Computed values

With DFT-r2SCAN, we obtain for KZn2BO3Cl2 [R32] (+1.5% biaxial strain in the (0001) plane, other dimensions held) an energy relative to the unstrained cell of 3.858 meV/atom and a mean in-plane stress, positive in tension of 1.946 GPa.

With PET-MAD-S 1.6 (machine-learned potential), we obtain for Ga2S2Te [Cc] (-1.5% [100] uniaxial strain) an energy relative to the unstrained cell of 0.957 meV/atom and a uniaxial stress, positive in tension of -0.849 GPa.

Calculations on chalcopyrite ZnSiP2 [I-42d] (+1.6% uniaxial strain along [100]) with PET-OMat-S (machine-learned potential) yield an energy relative to the unstrained cell of 1.566 meV/atom and a uniaxial stress, positive in tension of 1.641 GPa.

Calculations on B2NP [P-4m2] (+2% [001] uniaxial strain, lateral dimensions fixed) with DFT-r2SCAN yield an energy relative to the unstrained cell of 5.362 meV/atom and a uniaxial stress, positive in tension of 10.19 GPa.

With DFT-PBEsol, we obtain for ZrTl2F6 [P-3m1] (+3% equibiaxial strain in (0001), other strain components zero) an energy relative to the unstrained cell of 5.179 meV/atom and a mean in-plane stress, positive in tension of 1.408 GPa.

Calculations on ordered Sn0.5Ge0.5O2 [I-4m2] ((001) plane strained biaxially by +1%) with rigid-ion Morse (force field) yield an energy relative to the unstrained cell of 2.529 meV/atom and a mean in-plane stress, positive in tension of 3.431 GPa.

With GAM, we obtain for ordered Mg0.25Zn0.75Se0.75Te0.25 [Amm2] (+3% equibiaxial strain in (001), other strain components zero) an energy relative to the unstrained cell of 12.55 meV/atom and a mean in-plane stress, positive in tension of 2.450 GPa.

With DFT-PBEsol, we obtain for ordered Cs0.5K0.5InO [Cm] (shear strain of +2.4% between the [001] and [010] directions) an energy relative to the unstrained cell of 0.769 meV/atom and a shear stress of 0.410 GPa.

With MS2, we obtain for Al3As2Sb [P3m1] ((0001) plane strained biaxially by -1%) an energy relative to the unstrained cell of 2.438 meV/atom and a mean in-plane stress, positive in tension of -1.552 GPa.

Calculations on GeSi2C3 [Cm] (+2% biaxial strain in the (001) plane, other dimensions held) with DFT-PBEsol yield an energy relative to the unstrained cell of 12.87 meV/atom and a mean in-plane stress, positive in tension of 9.056 GPa.

With PET-OMat-S (machine-learned potential), we obtain for CdZnHgSe3 [Cc] (+2% [010] uniaxial strain, lateral dimensions fixed) an energy relative to the unstrained cell of 2.668 meV/atom and a uniaxial stress, positive in tension of 1.497 GPa.

With MACE-MPA-0+D3(BJ) (machine-learned potential), we obtain for ordered Mg0.5Zn0.5Hf0.5Ti0.5N2 [P2/m] ((001) plane strained biaxially by +2.4%) an energy relative to the unstrained cell of 15.98 meV/atom and a mean in-plane stress, positive in tension of 9.819 GPa.

Calculations on Ge2Si [P3m1] ((0001) plane strained biaxially by -2.25%) with DFT (LDA) yield an energy relative to the unstrained cell of 14.01 meV/atom and a mean in-plane stress, positive in tension of -4.800 GPa.

Calculations on 2H-ScCuO2 [P63/mmc] (+3.38% shear strain between [0001] and [11-20]) with DFT-PBEsol yield an energy relative to the unstrained cell of 0.852 meV/atom and a shear stress of 0.640 GPa.

With MACE-MPA-0 (machine-learned potential), we obtain for Bi2YLa [R-3m] ((10-10) plane strained biaxially by -0.5%) an energy relative to the unstrained cell of 0.465 meV/atom and a mean in-plane stress, positive in tension of -0.432 GPa.

With DFT (LDA), we obtain for β-tellurium trioxide ((0001) plane strained biaxially by -1%) an energy relative to the unstrained cell of 1.078 meV/atom and a mean in-plane stress, positive in tension of -1.513 GPa.

Calculations on chalcopyrite zinc germanium phosphide (shear strain of +2.25% between the [100] and [001] directions) with PBEsol+D3(BJ) yield an energy relative to the unstrained cell of 1.929 meV/atom and a shear stress of 1.435 GPa.

With DFT-PBEsol, we obtain for wurtz-stannite CdAg2SiS4 (shear strain of +1.2% between the [010] and [100] directions) an energy relative to the unstrained cell of 0.154 meV/atom and a shear stress of 0.191 GPa.

Calculations on strontium zirconate [Pnma] (shear strain of +6.75% between the [010] and [100] directions) with DFT-r2SCAN yield an energy relative to the unstrained cell of 18.51 meV/atom and a shear stress of 6.298 GPa.

With BKS (force field), we obtain for beta-cristobalite silica [I-42d] (-2% [110] uniaxial strain) an energy relative to the unstrained cell of 0.823 meV/atom and a uniaxial stress, positive in tension of -0.607 GPa.

With DFT-PBEsol, we obtain for GaInZn4O7 [P63/mmc] ((0001) plane strained biaxially by +1.2%) an energy relative to the unstrained cell of 2.695 meV/atom and a mean in-plane stress, positive in tension of 3.002 GPa.

Calculations on TaLa2NaO6 [P21/c] (+2% [100] uniaxial strain) with PET-MAD-S 1.6 (machine-learned potential) yield an energy relative to the unstrained cell of 2.489 meV/atom and a uniaxial stress, positive in tension of 2.938 GPa.

Calculations on cadmium sulfide [P42/mnm] (-1.2% [110] uniaxial strain) with DFT-r2SCAN yield an energy relative to the unstrained cell of 0.485 meV/atom and a uniaxial stress, positive in tension of -0.482 GPa.

With DFT (LDA), we obtain for K2CaCl4 [C2/m] (-1% biaxial strain in the (010) plane) an energy relative to the unstrained cell of 0.835 meV/atom and a mean in-plane stress, positive in tension of -0.436 GPa.

With optB88-vdW, we obtain for TiZrHfBa3O9 [P3m1] (+2% equibiaxial strain in (0001), other strain components zero) an energy relative to the unstrained cell of 13.37 meV/atom and a mean in-plane stress, positive in tension of 7.170 GPa.

Calculations on cubic gallium nitride (shear strain of +2.4% between the [110] and [001] directions) with DFT-PBEsol yield an energy relative to the unstrained cell of 3.085 meV/atom and a shear stress of 3.618 GPa.

With DFT-r2SCAN, we obtain for strontium peroxide [Cmcm] (+0.75% [001] uniaxial strain) an energy relative to the unstrained cell of 0.461 meV/atom and a uniaxial stress, positive in tension of 1.124 GPa.

With optB88-vdW, we obtain for SnHf2Se6 [P-3m1] ((0001) plane strained biaxially by +1.5%) an energy relative to the unstrained cell of 4.733 meV/atom and a mean in-plane stress, positive in tension of 1.901 GPa.

Calculations on CrVMoTaC2 [P4mm] (+2% [110] uniaxial strain, lateral dimensions fixed) with PET-OMat-S (machine-learned potential) yield an energy relative to the unstrained cell of 7.304 meV/atom and a uniaxial stress, positive in tension of 9.691 GPa.

Calculations on PtTiSi [F-43m] ((110) plane strained biaxially by +3%) with PET-MAD-S 1.6 (machine-learned potential) yield an energy relative to the unstrained cell of 26.84 meV/atom and a mean in-plane stress, positive in tension of 7.919 GPa.

With DFT-PBEsol, we obtain for wurtzite cadmium selenide [P63mc] (shear strain of +2.25% between the [1-100] and [0001] directions) an energy relative to the unstrained cell of 0.572 meV/atom and a shear stress of 0.289 GPa.

With DFT-r2SCAN, we obtain for α-GeTe [R3m] (+0.75% shear strain between [0001] and [1-100]) an energy relative to the unstrained cell of 0.130 meV/atom and a shear stress of 0.187 GPa.